Computed values

At the GGA-PBEsol level, rhodochrosite (MnCO3) in R-3c shows a theoretical direct gap Eg^dir of 2.12 eV.
According to r²SCAN0, antifluorite sodium selenide (on the r2SCAN+rVV10 structure) has a theoretical direct gap Eg^dir of 4.02 eV.
According to TASK, Zn2P2S6 (zinc phosphorus trisulfide) in C2/m, #12 (on the r2SCAN+rVV10 structure) has a theoretical direct gap Eg^dir of 3.41 eV.
According to r²SCANh, YInO3 in P63cm has a theoretical direct gap Eg^dir of 3.72 eV.